Compound & Symmetry & Case & Theory & Hole effective mass (harmonic mean over directions) [mₑ] \\
\hline
Cd6 Mg1 S8 Zn1 & P$\bar{4}$2m, no. 111 & pressure: 1 GPa & GLLB-SC & 0.470 \\